compound  space group  system  functional  remark  result
rhombohedral Au2GeSb(11-20) slab  R-3m  4.0 Å slab  HISS  doubtful  work function Φ 4.46 eV
AuIn2  Fm-3m  Cr substituting for Au, 1 in 8  LDA  doubtful: it includes the strain energy of another functional's geometry  energy of substitution 2.54 eV
trigonal Ni6BSi2  P31m  -  optB88-vdW  -  mean density of states in a window of roughly ±0.4 eV centred on EF 0.482 states/eV per atom
hexagonal ordered Ta0.5Nb0.5C  P-6m2  B at the C position (B_{C}) (next to 3 Nb and 2 Ta), 1-in-16 replacement  PBEsol  doubtful  mean density of states in a window of roughly ±0.4 eV centred on EF 0.376 states/eV per atom
Li2O  Fm-3m  (110) surface, 11.3 Å film  rigid-ion Morse (force field)  -  surface energy per unit area 0.93 J/m²
Mg4CuO5  I4/mmm  Bi substituting for Cu, 1 in 5  r2SCAN  -  mean density of states in a window of roughly ±0.4 eV centred on EF 0.093 states/eV per atom; near-EF spin polarization -69.40 %; net μ_spin per cell 3 μ_B; largest atomic spin magnetic moment 0.511 μ_B
La2CuO4  Cmce  -  r2SCAN  -  E_f -2.90 eV atom⁻¹
tetragonal TaZrAlO6(100) slab  P4_2nm  4.7 Å slab  r2SCAN+D3(BJ)-ATM  -  surface energy per unit area 1.41 J/m²
NiAs-type MgTe  P63/mmc  (11-20) surface, 8.4 Å film  revTPSS  -  VBM depth below vacuum 5.88 eV
trigonal SbTeCl  P3m1  2D sheet, thickness of 2 layers  HISS+SOC  doubtful  electron affinity (EA) 6.63 eV
monoclinic Pt2S2SeTe  P2/m  neutral Se-site vacancy (V_{Se}), 24 atoms/cell  HSE06  -  mean density of states in a window of roughly ±0.4 eV centred on EF 0.236 states/eV per atom
monoclinic Pd2Pt6La2P  Cm  neutral interstitial La (La_{i}), 33 atoms/cell  HSEsol  -  mean density of states in a window of roughly ±0.4 eV centred on EF 0.337 states/eV per atom
tetragonal Ga2Ni2Ca  P4/nmm  -  r2SCAN  -  length of lattice vector a 4.148 angstrom; c 9.540 angstrom; ρ 6.006 g/cc; ⟨dNN⟩ 2.532 angstrom; minimum distance between any two atoms 2.376 angstrom
tetragonal ordered W1.5Mo0.5Cr  P4/mmm  -  PET-OMat-S (machine-learned potential)  -  incompressibility 268 GPa
PbAt2  R-3m  sheet, 2 layers  r2SCAN+rVV10+SOC  -  energy of cleavage 0.24 J/m²
hexagonal Sn3Pt2Sc3(10-10) slab  P-62m  12.8 Å slab  SOGGA  doubtful: it includes the strain energy of another functional's geometry  surface energy per unit area 1.63 J/m²